First-principles data

crystal & system & method & remark & result \\
\hline
P42/nmc-phase ZrO2 whose cation sites are 12.5% Nd and whose O sites are 3.12% vacant, the vacancies compensating the dopant & relaxed lattice parameters and positions (zero stress), one Zr28Nd4O62 SQS, no configurational averaging & r²SCAN & the same calculation in r2SCAN+rVV10 missed its lab check & tr(ε^S)/3 (static, relative) 39.1; minimum principal value of the static relative permittivity tensor at fixed strain 25.2; ε2^S (static, ε1^S ≤ ε2^S ≤ ε3^S, principal values) 40.0; highest principal component of the static clamped-strain permittivity 52.0 \\
ZrO2:Y (Pca2₁, 6.25% cation-site substitution, 1.56% of O sites vacant for charge balance) & (111) film, +1% epitaxial strain, one Zr30Y2O63 SQS supercell & PBEsol & not checked against measurements & tr(ε^S)/3 (static, relative) 28.2; static relative permittivity εr along the film normal at constant strain 27.5; mean high-frequency relative permittivity 5.41; long-axis (a) static dielectric constant, strain-clamped 23.1; static dielectric tensor component ε22 at constant strain 29.9; static dielectric constant along the polar c axis at fixed strain 31.6 \\
ZrO2:Lu,Ta (3.12 and 3.12 cat%, respectively) in the monoclinic P21/c phase & relaxed lattice parameters and positions (zero stress), one Zr30LuTaO64 SQS, no configurational averaging & HSE06 & - & tr(ε^S)/3 (static, relative) 19.4; minimum principal value of the static relative permittivity tensor at fixed strain 16.2; ε2^S (static, ε1^S ≤ ε2^S ≤ ε3^S, principal values) 20.1; highest principal component of the static clamped-strain permittivity 21.8 \\
P42/nmc-phase Hf0.5Zr0.5O2 whose cation sites are 6.25% Y and whose O sites are 1.56% vacant, the vacancies compensating the dopant & εxx = εyy = 0% referred to the polar phase's (001) plane, this phase's own lowest-energy orientation, one SQS realization, Hf15Zr15Y2O63 & PBEsol & the same calculation in r2SCAN+rVV10 missed its lab check; the tetragonal cell is distorted, and is tetragonal only on average; linear only in small fields & tr(ε^S)/3 (static, relative) 39.7; out-of-plane static permittivity at fixed strain, fourfold axis in plane 42.3; minimum principal value of the static relative permittivity tensor at fixed strain 22.4; ε2^S (static, ε1^S ≤ ε2^S ≤ ε3^S, principal values) 38.4; highest principal component of the static clamped-strain permittivity 58.1 \\
tetragonal (P42/nmc) ZrO2 with Y on 6.25% of the cation sites, compensating vacancies on 1.56% of the O sites and uncompensated vacancies on 3.12% of the O sites & stress-free, one quasi-random Zr30Y2O61 cell & HSE06 & the same calculation in r2SCAN+rVV10 missed its lab check & tr(ε^S)/3 (static, relative) 41.1; minimum principal value of the static relative permittivity tensor at fixed strain 22.0; ε2^S (static, ε1^S ≤ ε2^S ≤ ε3^S, principal values) 46.9; highest principal component of the static clamped-strain permittivity 54.4 \\
Te-substituted anatase TiO2 (3 Te on Ti sites per 8 formula units) & space group P1, single quasi-random configuration, referred to ideal anatase axes with a ≤ b, one domain at 0 K, cell clamped at its stress-free size and shape & LDA & the same calculation in r2SCAN+rVV10 missed its lab check; the anatase cell is partly reconstructed; the cell is polar, so this may be a frozen ferroelectric's response & mean zero-frequency dielectric permittivity ε(0) 31.1; static dielectric constant ε0 in the a direction 25.6; static permittivity in the b direction 26.0; c-axis static dielectric constant 41.7 \\
tetragonal (P42/nmc) ZrO2 with Dy on 6.25% of the cation sites and compensating vacancies on 1.56% of the O sites & stress-free, one quasi-random Zr30Dy2O63 cell & PBEsol & the same calculation in r2SCAN+rVV10 missed its lab check & tr(ε^S)/3 (static, relative) 43.5; minimum principal value of the static relative permittivity tensor at fixed strain 22.7; ε2^S (static, ε1^S ≤ ε2^S ≤ ε3^S, principal values) 52.9; highest principal component of the static clamped-strain permittivity 55.0 \\
dual cation-doped m-ZrO2 (P21/c) with Ga on 3.12% and Sc on 3.12% of cation sites and charge-compensating vacancies on 1.56% of O sites & relaxed lattice parameters and positions (zero stress), one Zr30GaScO63 SQS, no configurational averaging & r²SCAN & - & tr(ε^S)/3 (static, relative) 20.2; minimum principal value of the static relative permittivity tensor at fixed strain 17.2; ε2^S (static, ε1^S ≤ ε2^S ≤ ε3^S, principal values) 21.2; highest principal component of the static clamped-strain permittivity 22.3 \\
P42/nmc ZrO2 containing 6.25 cation% Al, 6.25 cation% Ga and compensating vacancies on 3.12% of O sites & relaxed lattice parameters and positions (zero stress), one Zr28Al2Ga2O62 SQS, no configurational averaging & r2SCAN+rVV10 & this method missed its lab check; the tetragonal cell is distorted, and is tetragonal only on average & tr(ε^S)/3 (static, relative) 29.0; minimum principal value of the static relative permittivity tensor at fixed strain 20.7; ε2^S (static, ε1^S ≤ ε2^S ≤ ε3^S, principal values) 30.0; highest principal component of the static clamped-strain permittivity 36.1 \\
Sr2TiO4 in the Ruddlesden-Popper structure with lanthanum on strontium sites and aluminum on titanium sites (1 La and 1 Al in 4 formula units) & lowest arrangement found, stress-free, space group Pmm2, the ideal Ruddlesden-Popper cell's axes a ≤ b, single domain at 0 K and fixed strain & r2SCAN+rVV10 with PBEsol's Born charges and ε∞ & this method missed its lab check & mean zero-frequency dielectric permittivity ε(0) 36.1; static dielectric constant ε0 in the a direction 44.4; static permittivity in the b direction 44.4; c-axis static dielectric constant 19.6 \\
Hf0.5Zr0.5O2:Al,Ta (3.12 and 3.12 cat%, respectively) in the monoclinic P21/c phase & relaxed lattice parameters and positions (zero stress), one Hf15Zr15AlTaO64 SQS, no configurational averaging & LDA & - & tr(ε^S)/3 (static, relative) 18.7; minimum principal value of the static relative permittivity tensor at fixed strain 15.3; ε2^S (static, ε1^S ≤ ε2^S ≤ ε3^S, principal values) 19.5; highest principal component of the static clamped-strain permittivity 21.3 \\
MgO:Be (rock salt, 6 Be_Mg in 16 f.u.) & most favorable arrangement found, cell and ions relaxed, space group P1, pseudo-cubic axes with a ≤ b ≤ c, monodomain fixed-strain response at 0 K & LDA & the same calculation in r2SCAN+rVV10 missed its lab check; the rock-salt cell is probably only metastable; the rock-salt cell is far from its ideal form; r2SCAN+rVV10 misses the rise in permittivity seen in real (Be,Mg)O films & mean zero-frequency dielectric permittivity ε(0) 10.2; static dielectric constant ε0 in the a direction 7.55; static permittivity in the b direction 6.72; c-axis static dielectric constant 16.4 \\
polar orthorhombic (Pca21) Hf0.5Zr0.5O2 with Mg on 6.25% of the cation sites and compensating vacancies on 3.12% of the O sites & stress-free, one quasi-random Hf15Zr15Mg2O62 cell & HSE06 & - & tr(ε^S)/3 (static, relative) 22.6; long-axis (a) static dielectric constant, strain-clamped 19.3; static dielectric tensor component ε22 at constant strain 23.4; static dielectric constant along the polar c axis at fixed strain 25.0 \\
ZrO2 (Pca2₁) doped with Ti at 3.12% of the cation sublattice & relaxed lattice parameters and positions (zero stress), one Zr31TiO64 SQS, no configurational averaging & LDA & - & tr(ε^S)/3 (static, relative) 25.5; long-axis (a) static dielectric constant, strain-clamped 22.1; static dielectric tensor component ε22 at constant strain 28.0; static dielectric constant along the polar c axis at fixed strain 26.5 \\
anatase-type TiO2 with Ti-site co-doping by 1 Ga and 1 V per 8 formula units & lowest-energy configuration found, relaxed to zero stress, space group P-42m, parent anatase axes with a ≤ b, single domain at 0 K and constant strain & r2SCAN+rVV10 with PBEsol's Born charges and ε∞ & this method missed its lab check & mean zero-frequency dielectric permittivity ε(0) 52.7; static dielectric constant ε0 in the a direction 63.9; static permittivity in the b direction 63.9; c-axis static dielectric constant 30.4 \\
La-doped monoclinic ZrO2 (P21/c) with La on 6.25% of cation sites and charge-compensating vacancies on 1.56% of O sites & εxx = εyy = -3% referred to the polar phase's (001) plane, this phase's own lowest-energy orientation, one SQS realization, Zr30La2O63 & r²SCAN & not checked against measurements & tr(ε^S)/3 (static, relative) 19.8; ε⊥ at constant strain (long axis ∥ film normal, twofold axis in the film plane) 17.4; mean high-frequency relative permittivity 4.88; minimum principal value of the static relative permittivity tensor at fixed strain 17.2; ε2^S (static, ε1^S ≤ ε2^S ≤ ε3^S, principal values) 20.7; highest principal component of the static clamped-strain permittivity 21.6 \\
polar orthorhombic (Pca21) ZrO2 with Gd on 3.12% of the cation sites and F on 1.56% of the anion sites & relaxed lattice parameters and positions (zero stress), one Zr31GdO63F SQS, no configurational averaging & LDA & - & tr(ε^S)/3 (static, relative) 24.4; long-axis (a) static dielectric constant, strain-clamped 21.1; static dielectric tensor component ε22 at constant strain 26.5; static dielectric constant along the polar c axis at fixed strain 25.6 \\
HfO2 (T phase, P42/nmc symmetry) & polar-phase (101) in-plane lattice, ε∥ = -1%, this phase in its lowest-energy epitaxial orientation & LDA & the same calculation in r2SCAN+rVV10 missed its lab check; functionals disagree widely & tr(ε^S)/3 (static, relative) 47.3; static permittivity normal to the film at fixed strain, with its fourfold axis at about 45° to the film's normal 44.2; minimum principal value of the static relative permittivity tensor at fixed strain 18.0; ε2^S (static, ε1^S ≤ ε2^S ≤ ε3^S, principal values) 57.3; highest principal component of the static clamped-strain permittivity 66.7 \\
ZrO2:Ga (Pca2₁, 6.25% cation-site substitution, 1.56% of O sites vacant for charge balance) & (001) film, +2% epitaxial strain, one Zr30Ga2O63 SQS supercell & LDA & not checked against measurements & tr(ε^S)/3 (static, relative) 29.1; static relative permittivity εr along the film normal at constant strain 34.2; mean high-frequency relative permittivity 5.41; long-axis (a) static dielectric constant, strain-clamped 22.2; static dielectric tensor component ε22 at constant strain 31.0; static dielectric constant along the polar c axis at fixed strain 34.2 \\
rutile-phase TiO2 containing 2 Al in place of Ti and 1 vacant O site per 24 formula units & lowest-energy configuration found, relaxed at zero stress, space group Cm, ideal rutile axes a ≤ b, single domain, clamped, 0 K & PBEsol & the same calculation in r2SCAN+rVV10 missed its lab check; a very soft mode makes the permittivity uncertain along one axis; functionals disagree over twofold along one direction; functionals disagree on whether it's polar; the cell is polar, so this may be a frozen ferroelectric's response; undoped rutile TiO2 comes out much too soft & mean zero-frequency dielectric permittivity ε(0) 550; static dielectric constant ε0 in the a direction 172; static permittivity in the b direction 172; c-axis static dielectric constant 1310 \\
rutile TiO2/SiO2 (101) superlattice & 1 and 1 cation planes in turn, stress-free, space group P21, the ideal rutile cell's axes, single domain at 0 K and fixed strain & PBEsol & the same calculation in r2SCAN+rVV10 missed its lab check; the cell is polar, so this may be a frozen ferroelectric's response; undoped rutile TiO2 comes out much too soft & mean zero-frequency dielectric permittivity ε(0) 49.2; out-of-plane static relative permittivity 32.8; static dielectric constant ε0 in the a direction 61.2; static permittivity in the b direction 56.8; c-axis static dielectric constant 29.7 \\
8-formula-unit SrTiO3 perovskite supercell with 2 Hf substituted for Ti & one quasi-random cell, stress-free, space group Cc, pseudocubic axes a ≤ b ≤ c, single domain at 0 K and fixed strain & PBEsol & the same calculation in r2SCAN+rVV10 missed its lab check; a very soft mode makes the permittivity uncertain along one axis; functionals give different space groups; the cell is polar, so this may be a frozen ferroelectric's response; omits the quantum motion that keeps real SrTiO3 non-polar & mean zero-frequency dielectric permittivity ε(0) 148; static dielectric constant ε0 in the a direction 196; static permittivity in the b direction 196; c-axis static dielectric constant 49.8 \\
monoclinic (P21/c) HfO2 with Gd on 6.25% of the cation sites and Nb on 6.25% of the cation sites & stress-free, one quasi-random Hf28Gd2Nb2O64 cell & HSE06 & - & tr(ε^S)/3 (static, relative) 18.3; minimum principal value of the static relative permittivity tensor at fixed strain 15.0; ε2^S (static, ε1^S ≤ ε2^S ≤ ε3^S, principal values) 19.0; highest principal component of the static clamped-strain permittivity 20.8 \\
ZrO2:Sb (Pca2₁, 6.25% cation-site substitution, 1.56% of O sites vacant for charge balance) & relaxed lattice parameters and positions (zero stress), one Zr30Sb2O63 SQS, no configurational averaging & r²SCAN & - & tr(ε^S)/3 (static, relative) 26.7; long-axis (a) static dielectric constant, strain-clamped 23.5; static dielectric tensor component ε22 at constant strain 28.4; static dielectric constant along the polar c axis at fixed strain 28.2 \\
ZrO2:Sr (Pca2₁, 3.12% cation-site substitution, 1.56% of O sites vacant for charge balance) & (001) film, +2% epitaxial strain, one Zr31SrO63 SQS supercell & LDA & not checked against measurements & tr(ε^S)/3 (static, relative) 26.9; static relative permittivity εr along the film normal at constant strain 28.2; mean high-frequency relative permittivity 5.43; long-axis (a) static dielectric constant, strain-clamped 23.0; static dielectric tensor component ε22 at constant strain 29.7; static dielectric constant along the polar c axis at fixed strain 28.2 \\
rutile-phase TiO2 containing 2 Al in place of Ti and 1 vacant O site per 16 formula units & lowest arrangement found, stress-free, space group Fmm2, the ideal rutile cell's axes a ≤ b, single domain at 0 K and fixed strain & LDA & the same calculation in r2SCAN+rVV10 missed its lab check; functionals disagree over twofold along one direction; functionals disagree on whether it's polar; the cell is polar, so this may be a frozen ferroelectric's response; undoped rutile TiO2 comes out much too soft & mean zero-frequency dielectric permittivity ε(0) 200; static dielectric constant ε0 in the a direction 81.2; static permittivity in the b direction 81.2; c-axis static dielectric constant 438 \\
monoclinic (P21/c) HfO2 with Y on 6.25% of the cation sites, Si on 3.12% of the cation sites and compensating vacancies on 1.56% of the O sites & stress-free, one quasi-random Hf29Y2SiO63 cell & PBEsol & - & tr(ε^S)/3 (static, relative) 18.1; minimum principal value of the static relative permittivity tensor at fixed strain 15.4; ε2^S (static, ε1^S ≤ ε2^S ≤ ε3^S, principal values) 18.1; highest principal component of the static clamped-strain permittivity 20.7 \\
P42/nmc-phase ZrO2 whose cation sites are 3.12% Zn and whose O sites are 1.56% vacant, the vacancies compensating the dopant & εxx = εyy = 0% referred to the polar phase's (111) plane, this phase's own lowest-energy orientation, one SQS realization, Zr31ZnO63 & LDA & the same calculation in r2SCAN+rVV10 missed its lab check & tr(ε^S)/3 (static, relative) 40.2; static permittivity normal to the film at fixed strain, with its fourfold axis at about 55° to the film's normal 38.6; minimum principal value of the static relative permittivity tensor at fixed strain 20.8; ε2^S (static, ε1^S ≤ ε2^S ≤ ε3^S, principal values) 49.8; highest principal component of the static clamped-strain permittivity 50.0 \\
polar orthorhombic ZrO2 whose cation sites are 6.25% Y and 3.12% Si, with 1.56% of the O sites vacant to compensate & relaxed lattice parameters and positions (zero stress), one Zr29Y2SiO63 SQS, no configurational averaging & HSE06 & - & tr(ε^S)/3 (static, relative) 25.6; long-axis (a) static dielectric constant, strain-clamped 20.8; static dielectric tensor component ε22 at constant strain 26.7; static dielectric constant along the polar c axis at fixed strain 29.3 \\
tetragonal (P42/nmc) Hf0.5Zr0.5O2 with La on 3.12% of the cation sites, Y on 3.12% of the cation sites and compensating vacancies on 1.56% of the O sites & stress-free, one quasi-random Hf15Zr15LaYO63 cell & PBEsol & the same calculation in r2SCAN+rVV10 missed its lab check; the tetragonal cell is distorted, and is tetragonal only on average; the cell is held, and may deform if free; linear only in small fields; the atoms moved further after the cell was relaxed, which leaves some stress & tr(ε^S)/3 (static, relative) 42.2; minimum principal value of the static relative permittivity tensor at fixed strain 22.3; ε2^S (static, ε1^S ≤ ε2^S ≤ ε3^S, principal values) 47.1; highest principal component of the static clamped-strain permittivity 57.1 \\
perovskite SrTiO3 with 4 Ca for Sr in 8 formula units & one quasi-random cell, (110) film at -2% biaxial strain, space group Pm, pseudocubic axes a ≤ b, single domain at 0 K and fixed strain & PBEsol & the same calculation in r2SCAN+rVV10 missed its lab check; the perovskite cell's tilts and polarity may come from its cation order; for one orientation of the dopants; the cell is polar, so this may be a frozen ferroelectric's response; omits the quantum motion that keeps real SrTiO3 non-polar & mean zero-frequency dielectric permittivity ε(0) 103; static dielectric constant εs normal to the film plane 116; static dielectric constant ε0 in the a direction 178; static permittivity in the b direction 45.9; c-axis static dielectric constant 84.2 \\
B-doped monoclinic Hf0.5Zr0.5O2 (P21/c) with B on 12.5% of cation sites and charge-compensating vacancies on 3.12% of O sites & relaxed lattice parameters and positions (zero stress), one Hf14Zr14B4O62 SQS, no configurational averaging & HSE06 & - & tr(ε^S)/3 (static, relative) 16.2; minimum principal value of the static relative permittivity tensor at fixed strain 14.3; ε2^S (static, ε1^S ≤ ε2^S ≤ ε3^S, principal values) 16.5; highest principal component of the static clamped-strain permittivity 17.9 \\